DFT results

Mg3ZnO4 (Cm) | r²SCAN | per-axis rms displacement of Mg atoms from equilibrium at 0 K: 0.050 Å | per-axis rms displacement of Zn atoms from equilibrium at 0 K: 0.042 Å | per-axis rms displacement of O atoms from equilibrium at 0 K: 0.054 Å
BaTiIrO6 (P312, trigonal) | r²SCAN | per-axis rms displacement of Ba atoms from equilibrium at 0 K: 0.040 Å | per-axis rms displacement of Ti atoms from equilibrium at 0 K: 0.045 Å | per-axis rms displacement of Ir atoms from equilibrium at 0 K: 0.030 Å | per-axis rms displacement of O atoms from equilibrium at 0 K: 0.059 Å
Bi2NiPtO6 (R3, rhombohedral) | r2SCAN+U | per-axis rms displacement of Bi atoms from equilibrium at 0 K: 0.031 Å | per-axis rms displacement of Ni atoms from equilibrium at 0 K: 0.039 Å | per-axis rms displacement of Pt atoms from equilibrium at 0 K: 0.026 Å | per-axis rms displacement of O atoms from equilibrium at 0 K: 0.056 Å
Cu2CdSnTe3S (Cm, monoclinic) | r2SCAN+rVV10 | per-axis rms displacement of Cu atoms from equilibrium at 0 K: 0.054 Å | per-axis rms displacement of Cd atoms from equilibrium at 0 K: 0.047 Å | per-axis rms displacement of Sn atoms from equilibrium at 0 K: 0.040 Å | per-axis rms displacement of Te atoms from equilibrium at 0 K: 0.040 Å | per-axis rms displacement of S atoms from equilibrium at 0 K: 0.053 Å
BaCoOsO6 (P312) | r2SCAN+U | per-axis rms displacement of Ba atoms from equilibrium at 0 K: 0.040 Å | per-axis rms displacement of Co atoms from equilibrium at 0 K: 0.036 Å | per-axis rms displacement of Os atoms from equilibrium at 0 K: 0.028 Å | per-axis rms displacement of O atoms from equilibrium at 0 K: 0.057 Å
MnGe (P213) | r²SCAN | per-axis rms displacement of Mn atoms from equilibrium at 0 K: 0.044 Å | per-axis rms displacement of Ge atoms from equilibrium at 0 K: 0.043 Å
SrGa2As2O7 (R32, rhombohedral) | r²SCAN | per-axis rms displacement of Sr atoms from equilibrium at 0 K: 0.044 Å | per-axis rms displacement of Ga atoms from equilibrium at 0 K: 0.040 Å | per-axis rms displacement of As atoms from equilibrium at 0 K: 0.042 Å | per-axis rms displacement of O atoms from equilibrium at 0 K: 0.068 Å
NiGa2Te4 (P1, triclinic) | r2SCAN+rVV10 | per-axis rms displacement of Ni atoms from equilibrium at 0 K: 0.049 Å | per-axis rms displacement of Ga atoms from equilibrium at 0 K: 0.047 Å | per-axis rms displacement of Te atoms from equilibrium at 0 K: 0.041 Å
CdGa4As4S (R3m, rhombohedral) | r²SCAN | per-axis rms displacement of Cd atoms from equilibrium at 0 K: 0.045 Å | per-axis rms displacement of Ga atoms from equilibrium at 0 K: 0.043 Å | per-axis rms displacement of As atoms from equilibrium at 0 K: 0.041 Å | per-axis rms displacement of S atoms from equilibrium at 0 K: 0.052 Å
AgBS2 (P21, monoclinic) | r²SCAN | per-axis rms displacement of Ag atoms from equilibrium at 0 K: 0.057 Å | per-axis rms displacement of B atoms from equilibrium at 0 K: 0.063 Å | per-axis rms displacement of S atoms from equilibrium at 0 K: 0.058 Å
ZnVO3F (P21/m, monoclinic) | r²SCAN | per-axis rms displacement of Zn atoms from equilibrium at 0 K: 0.046 Å | per-axis rms displacement of V atoms from equilibrium at 0 K: 0.037 Å | per-axis rms displacement of O atoms from equilibrium at 0 K: 0.059 Å | per-axis rms displacement of F atoms from equilibrium at 0 K: 0.061 Å
LiHgPS4 (I-4, tetragonal) | r²SCAN | per-axis rms displacement of Li atoms from equilibrium at 0 K: 0.096 Å | per-axis rms displacement of Hg atoms from equilibrium at 0 K: 0.048 Å | per-axis rms displacement of P atoms from equilibrium at 0 K: 0.049 Å | per-axis rms displacement of S atoms from equilibrium at 0 K: 0.060 Å
Mg3Se2S (Cc, monoclinic) | r2SCAN+rVV10 | per-axis rms displacement of Mg atoms from equilibrium at 0 K: 0.060 Å | per-axis rms displacement of Se atoms from equilibrium at 0 K: 0.046 Å | per-axis rms displacement of S atoms from equilibrium at 0 K: 0.055 Å
InSn2Se4 (I-42d, tetragonal) | r2SCAN+rVV10 | per-axis rms displacement of In atoms from equilibrium at 0 K: 0.047 Å | per-axis rms displacement of Sn atoms from equilibrium at 0 K: 0.045 Å | per-axis rms displacement of Se atoms from equilibrium at 0 K: 0.049 Å
Co3N (P6322, hexagonal) | r²SCAN | per-axis rms displacement of Co atoms from equilibrium at 0 K: 0.040 Å | per-axis rms displacement of N atoms from equilibrium at 0 K: 0.052 Å
PtSi3P2 (P1, triclinic) | r²SCAN | per-axis rms displacement of Pt atoms from equilibrium at 0 K: 0.027 Å | per-axis rms displacement of Si atoms from equilibrium at 0 K: 0.045 Å | per-axis rms displacement of P atoms from equilibrium at 0 K: 0.044 Å